DFT results

crystal & symmetry & functional & remark & heat of formation [eV atom⁻¹] \\
\hline
cesium lanthanum tantalum oxide (CsLaTa$_{2}$O$_{6}$) & Fm-3m & optB88-vdW & - & -3.1 \\
Pd$_{2}$Li$_{13}$ intermetallic & P-1 & HSE06 & doubtful: it includes the strain energy of another functional's geometry & -0.2 \\